1. TaMo (space group C2/m), (100) surface, 4.0 Å film: r2SCAN avg. NN distance r_NN 2.527 Å, distance between the top and bottom atomic planes of the slab 2.340 Å, shortest interatomic contact 2.420 Å
2. LaFBrI (space group R3m): PBE0 calculated largest gap near E_F 4.802 eV, calculated energy separation between the highest filled and lowest empty states 4.802 eV